{"formula": "clean Ru(0001)", "case": "HfCl4 adsorbed on a full inhibitor layer of acetic acid (bound by AcOH → C2H3O2* + ½ H2; 7.6 per nm²), 1.57 nm² cell, gas at 10 Pa", "xc": "transition-state theory on optB88-vdW//r2SCAN+rVV10", "remark": "not checked against measurements; with estimated vibrations", "log10 of the equilibrium fractional coverage by the intact molecule, ignoring reactions (250 °C)": -8.9}